When a Cl atom occupying an O lattice site in BaZn(CO<sub>3</sub>)F<sub>2</sub> (P6<sub>3</sub>/m, hexagonal) is calculated with r2SCAN with HSE06 band edges (remark: further charges may be stable), the transition level ε(+1/−1) measured from the VBM is 4.67 eV and the transition level ε(+1/−1) measured down from the CBM is 2.48 eV.
We ran DD-RSH-CAM on a N atom occupying an O lattice site in double perovskite Ba<sub>2</sub>TmNbO<sub>6</sub> (remark: 4f levels left out) and found that its transition level ε(+3/+2) measured from the VBM is 1.70 eV, its transition level ε(+3/+2) measured down from the CBM is 3.92 eV, its transition level ε(0/−1) measured from the VBM is 2.55 eV and its transition level ε(0/−1) measured down from the CBM is 3.07 eV.
We ran r2SCAN with HSE06 band edges on the H interstitial in Ca(SCN)<sub>2</sub> (C2/c, monoclinic) and found that its transition level ε(0/−1) measured from the VBM is 2.45 eV and its transition level ε(0/−1) measured down from the CBM is 2.15 eV.
When the Zr-Be pair (Zr<sub>Ga</sub>–Be<sub>Ga</sub>) in monoclinic Ga<sub>2</sub>O<sub>3</sub> is calculated with DFT-r2SCAN, the transition level ε(+1/0) measured from the VBM is -0.02 eV.
We ran r2SCAN with HSE06 band edges on Cl on O's site in Y2O2(O2) (C2/m) (site 4i at 0.41 0 0.56) and found that its transition level ε(+1/0) measured from the VBM is 2.08 eV, its transition level ε(+1/0) measured down from the CBM is 3.66 eV, its transition level ε(0/−1) measured from the VBM is 2.61 eV and its transition level ε(0/−1) measured down from the CBM is 3.13 eV.
We ran r2SCAN+rVV10 with HSE06 band edges on the Te vacancy in Ag<sub>2</sub>SnTeS<sub>2</sub> (Imm2, orthorhombic) and found that its transition level ε(0/−1) measured from the VBM is 0.76 eV and its transition level ε(0/−1) measured down from the CBM is 0.18 eV.
We ran r2SCAN+rVV10 with HSE06 band edges on the H interstitial in AgAlSiSe<sub>4</sub> (I-4, tetragonal) and found that its transition level ε(+1/−1) measured from the VBM is 1.47 eV and its transition level ε(+1/−1) measured down from the CBM is 1.47 eV.
When a Li interstitial in LiMg<sub>2</sub>RuH<sub>7</sub> (P6<sub>3</sub>/mmc, hexagonal) is calculated with r2SCAN with HSE06 band edges, the transition level ε(+1/0) measured from the VBM is 4.19 eV and the transition level ε(+1/0) measured down from the CBM is 0.35 eV.
When La on Sr's site in SrBi2O4 (C2/m) is calculated with DFT-HSE06 (remark: further charges may be stable), the transition level ε(+1/0) measured from the VBM is 3.75 eV and the transition level ε(+1/0) measured down from the CBM is 0.03 eV.
When an In atom occupying a Cd lattice site in ordered Cd<sub>0.25</sub>Zn<sub>0.75</sub>O (Pmn2<sub>1</sub>, orthorhombic) is calculated with DFT-HSE06 (remark: further charges may be stable), the transition level ε(+1/0) measured from the VBM is 1.96 eV and the transition level ε(+1/0) measured down from the CBM is 0.02 eV.
When the H interstitial in BaPt<sub>2</sub>S<sub>3</sub> (P4<sub>1</sub>2<sub>1</sub>2, tetragonal) is calculated with DFT-HSE06 (remark: further charges may be stable), the transition level ε(+1/−1) measured from the VBM is 1.39 eV and the transition level ε(+1/−1) measured down from the CBM is 0.68 eV.
We ran DFT-HSE06 on the O vacancy in C<sub>12</sub>H<sub>10</sub>Dy<sub>2</sub>O<sub>16</sub> (P-1, triclinic) (Wyck. 2i, x/a = 0.02, y/b = 0.82, z/c = 0.51) (remark: 4f levels left out) and found that its transition level ε(+2/0) measured from the VBM is 2.17 eV and its transition level ε(+2/0) measured down from the CBM is 2.54 eV.
We ran r2SCAN with HSE06 band edges on the Ti vacancy in CaSc<sub>2</sub>TiO<sub>6</sub> (R3, rhombohedral) and found that its transition level ε(+4/+3) measured from the VBM is 0.56 eV, its transition level ε(+4/+3) measured down from the CBM is 4.65 eV, its transition level ε(+1/0) measured from the VBM is 1.25 eV, its transition level ε(+1/0) measured down from the CBM is 3.95 eV, its transition level ε(−3/−4) measured from the VBM is 2.20 eV and its transition level ε(−3/−4) measured down from the CBM is 3.01 eV.
When a N atom occupying a Se lattice site in K<sub>2</sub>AgAs<sub>3</sub>Se<sub>6</sub> (P2<sub>1</sub>/c, monoclinic) (4e Wyckoff site, (x, y, z) = (0.22, 0.09, 0.92)) is calculated with r2SCAN+rVV10 with HSE06 band edges, the transition level ε(0/−1) measured from the VBM is 0.62 eV and the transition level ε(0/−1) measured down from the CBM is 1.52 eV.
When Te vacancy in Ag2Ga2TeSe3 (C2) is calculated with DD-RSH-CAM, the transition level ε(+2/0) measured from the VBM is 0.69 eV, the transition level ε(+2/0) measured down from the CBM is 1.06 eV, the transition level ε(0/−1) measured from the VBM is 1.27 eV, the transition level ε(0/−1) measured down from the CBM is 0.48 eV, the transition level ε(−1/−2) measured from the VBM is 1.46 eV and the transition level ε(−1/−2) measured down from the CBM is 0.30 eV.
When interstitial K in K2HfH6 (P-62m) is calculated with DFT-HSE06, the transition level ε(+1/0) measured from the VBM is 3.97 eV and the transition level ε(+1/0) measured down from the CBM is 0.91 eV.
When a F atom occupying an O lattice site in Mg<sub>2</sub>TiO<sub>4</sub> (P4<sub>1</sub>22, tetragonal) (8d: 0.03, 0.26, 0.75) is calculated with DFT-HSE06 (remark: further charges may be stable), the transition level ε(+1/0) measured from the VBM is 4.18 eV and the transition level ε(+1/0) measured down from the CBM is 1.05 eV.
When a Te-on-Ga antisite defect in GaAlTe<sub>3</sub> (Cc, monoclinic) is calculated with DD-RSH-CAM (remark: further charges may be stable), the transition level ε(+3/+1) measured from the VBM is 0.18 eV, the transition level ε(+3/+1) measured down from the CBM is 1.43 eV, the transition level ε(+1/0) measured from the VBM is 0.49 eV, the transition level ε(+1/0) measured down from the CBM is 1.12 eV, the transition level ε(0/−1) measured from the VBM is 0.62 eV and the transition level ε(0/−1) measured down from the CBM is 0.99 eV.
We ran r2SCAN+rVV10 with HSE06 band edges on a Nd atom occupying a Cd lattice site in AgCuCdGeSe<sub>4</sub> (I-4, tetragonal) (remark: 4f levels left out) and found that its transition level ε(+1/0) measured from the VBM is 0.81 eV and its transition level ε(+1/0) measured down from the CBM is 0.01 eV.
We ran DFT-HSE06 on a N interstitial in In<sub>2</sub>(CN<sub>2</sub>)<sub>3</sub> (R-3c, rhombohedral) (remark: further charges may be stable) and found that its transition level ε(0/−1) measured from the VBM is 2.20 eV, its transition level ε(0/−1) measured down from the CBM is 1.17 eV, its transition level ε(−1/−3) measured from the VBM is 3.18 eV and its transition level ε(−1/−3) measured down from the CBM is 0.18 eV.
We ran r2SCAN with HSE06 band edges on a Ga atom occupying a Ti lattice site in rutile TiO<sub>2</sub> (P4<sub>2</sub>/mnm, tetragonal) and found that its transition level ε(0/−1) measured from the VBM is 0.14 eV and its transition level ε(0/−1) measured down from the CBM is 3.24 eV.
We ran r2SCAN with HSE06 band edges on a Sr atom occupying a Cs lattice site in Dion–Jacobson layered perovskite CsBa<sub>2</sub>Ta<sub>3</sub>O<sub>10</sub> and found that its transition level ε(+1/0) measured from the VBM is 3.37 eV and its transition level ε(+1/0) measured down from the CBM is 0.01 eV.
When a Cu-on-Sc antisite defect in CuScS<sub>2</sub> (P3m1, trigonal) is calculated with DD-RSH-CAM (remark: further charges may be stable), the transition level ε(−1/−2) measured from the VBM is 1.12 eV and the transition level ε(−1/−2) measured down from the CBM is 1.15 eV.
When the B vacancy in Lu<sub>3</sub>B<sub>5</sub>O<sub>12</sub> (Pmna, orthorhombic) (Wyck. 8i, x/a = 0.2, y/b = 0.47, z/c = 0.85) is calculated with r2SCAN with HSE06 band edges (remark: further charges may be stable), the transition level ε(−2/−3) measured from the VBM is 2.68 eV and the transition level ε(−2/−3) measured down from the CBM is 4.49 eV.
We ran DFT-HSE06 on a Br atom occupying a Se lattice site in sphalerite ZnSe and found that its transition level ε(+1/0) measured from the VBM is 2.40 eV and its transition level ε(+1/0) measured down from the CBM is 0.02 eV.
We ran r2SCAN with HSE06 band edges on a F atom occupying a S lattice site in wurtzite-stannite Cu<sub>2</sub>ZnSiS<sub>4</sub> (Wyck. 2a, frac. coords. 0 0.36 0.87) and found that its transition level ε(+1/−1) measured from the VBM is 1.82 eV and its transition level ε(+1/−1) measured down from the CBM is 0.85 eV.
We ran DFT-HSE06 on the H-Hf pair (H<sub>i</sub>–Hf<sub>Al</sub>) in wurtzite AlN (P6<sub>3</sub>mc, hexagonal) and found that its transition level ε(+2/0) measured from the VBM is 2.38 eV, its transition level ε(+2/0) measured down from the CBM is 3.22 eV, its transition level ε(0/−1) measured from the VBM is 5.45 eV and its transition level ε(0/−1) measured down from the CBM is 0.15 eV.
When a S interstitial in ordered MgSe<sub>0.8</sub>S<sub>0.2</sub> (Immm, orthorhombic) is calculated with r2SCAN with HSE06 band edges, the transition level ε(+1/0) measured from the VBM is 0.20 eV and the transition level ε(+1/0) measured down from the CBM is 2.50 eV.
When an In atom occupying a Cd lattice site in MgCdSi<sub>2</sub>P<sub>4</sub> (I-4, tetragonal) is calculated with DFT-HSE06, the transition level ε(+1/0) measured from the VBM is 2.07 eV and the transition level ε(+1/0) measured down from the CBM is 0.04 eV.
We ran r2SCAN with HSE06 band edges on a Sm atom occupying a Mg lattice site in Mg<sub>2</sub>Al<sub>4</sub>Si<sub>5</sub>O<sub>18</sub> (Cccm, orthorhombic) (remark: 4f levels left out) and found that its transition level ε(+1/0) measured from the VBM is 5.56 eV and its transition level ε(+1/0) measured down from the CBM is 1.16 eV.
We ran DD-RSH-CAM on an Y-on-W antisite defect in YWN<sub>3</sub> (C2/c, monoclinic) (remark: further charges may be stable) and found that its transition level ε(+3/+2) measured from the VBM is 0.83 eV, its transition level ε(+3/+2) measured down from the CBM is 2.92 eV, its transition level ε(+2/+1) measured from the VBM is 2.08 eV, its transition level ε(+2/+1) measured down from the CBM is 1.67 eV, its transition level ε(+1/−3) measured from the VBM is 2.25 eV and its transition level ε(+1/−3) measured down from the CBM is 1.50 eV.
When the O vacancy in monoclinic Y<sub>4</sub>Al<sub>2</sub>O<sub>9</sub> (4e Wyckoff site, (x, y, z) = (0.08, 0.51, 0.39)) is calculated with r2SCAN with HSE06 band edges (remark: further charges may be stable), the transition level ε(+2/+1) measured from the VBM is 3.54 eV, the transition level ε(+2/+1) measured down from the CBM is 2.50 eV, the transition level ε(+1/0) measured from the VBM is 4.59 eV and the transition level ε(+1/0) measured down from the CBM is 1.45 eV.